DFT results

AlRb3P2 [Ibam] by r2SCAN+rVV10 -> density 3.06 g/cm3, ΔE vs. competing phases 12 meV per atom, crystal binding energy relative to isolated atoms 2.82 eV per atom